According to DFT-HSE06, a (110)-oriented surface of Y4Ag3Zn (P4/mmm) (10.1 Å thick film) has a vacuum work function of 3.36 eV.
At the DFT (LDA) level, Cd replacing In (Cd_{In}) (next to 4 As) in ordered In0.6Ga0.4As0.4Sb0.6 (F222) (1/9 substitution) (remark: doubtful: it includes the strain energy of another functional's geometry) shows a ΔE_sub of 0.60 eV.
At the DFT-PBEsol level, LaY4Al5 (P4/mmm) shows a single-crystal elastic constant C33 of 85.49 GPa, a single-crystal elastic constant C44 of 66.21 GPa, a Voigt-Reuss-Hill Poisson ratio ν_VRH of 0.255, a vL (polycrystal) of 5.081 km/s, a polycrystalline transverse sound velocity of 2.915 km/s and a Debye temperature from elastic wave velocities of 337.2 K.
According to DFT-HSE06, KNaS (Pnma) has a theoretical largest spacing between adjacent energy levels near the Fermi level of 3.576 eV and a theoretical occupied-unoccupied gap of 3.576 eV.